crystal  symmetry  method  Hill shear modulus [GPa]  Young's modulus (Voigt–Reuss–Hill average) [GPa]  Poisson's ratio from the Hill-averaged bulk and shear moduli  longitudinal wave velocity of the polycrystalline aggregate [km/s]  transverse wave speed cT in a polycrystalline solid [km/s]  ΘD (elastic) [K]
Ba2 Se5 Si1  #8  SevenNet-l3i5 (machine-learned potential)  8.15  21.81  0.339  2.703  1.335  141.0